a free-standing (001) film of 8 cation layers cut from polar orthorhombic (Pca21) ZrO2, polar axis c, 1×2 cell, with 1 × (O²⁻ added on the positive face and O²⁻ taken off on the negative face) per 53 Å² cell; one-shot HSE06 on r²SCAN+rVV10 orbitals and geometries (remark: not checked against measurements; rough, as the bare film leaves this phase); energy change relative to the bare film per pair of surface charges added (negative = favorable) 3.361 eV
slab model of the tetragonal Hf0.5Zr0.5O2 (110) surface (P42/nmc, free-standing, 6 cation layers), indexed on a 3.6 × 3.6 × 5.2 Å cell, Hf and Zr in alternate planes, with 1 H2O taken up on each face per 26 Å² cell; r²SCAN+rVV10 (remark: this method missed its lab check; the bare film is only metastable; it may have no barrier to the lower form; only metastable); adsorption energy per H2O relative to the bare film (negative if favorable) -2.095 eV